DFT results

TaNb₄CN₄ in I4mm, (110) facet, 6.6 Å thick film by HSEsol (remark: doubtful: it includes the strain energy of another functional's geometry) → surface energy 1.80 J/m2
NaNiO₂ in Pmmn, (100) facet, 7.0 Å thick film by r2SCAN+rVV10 → surface energy 2.11 J/m2